According to PBEsol, Ag8Si (silver silicide) in C2/m (remark: doubtful) has a density of states within about 0.4 eV of the Fermi level of 0.262 states/eV per atom.